Calculated properties

r²SCAN+rVV10 gives TlHfPS5 (P-1, No. 2) a mean Bader basin volume (Tl) of 32.2 Å³, a mean Bader basin volume (Hf) of 12.4 Å³, a mean Bader basin volume (P) of 9.9 Å³ and a mean Bader basin volume (S) of 29.0 Å³. r²SCAN predicts that LaRh (P6_3/mmc, No. 194) has an interband ε2 (0.5 eV) of 35, an interband ε2 (0.75 eV) of 26, an interband ε2 (1 eV) of 17, an interband ε2 (1.25 eV) of 18, an interband ε2 (1.5 eV) of 18 and an interband ε2 (2 eV) of 16. r²SCAN+rVV10 shifted to the HSE06 gap gives Rb3Mg2Br7 (Cmmm, No. 65) a refractive index at long wavelengths of 1.76, an electronic permittivity of 3.11, a refractive index at 589 nm of 1.79, a birefringence at long wavelengths of 0.007, a birefringence at 589 nm of 0.007 and a Abbe number of 35. r²SCAN+U gives Ca2MoF8 (C2/m, No. 12) a nearest neighbours (Mo–F) of 1.98 Å and a nearest neighbours (Ca–F) of 2.24 Å.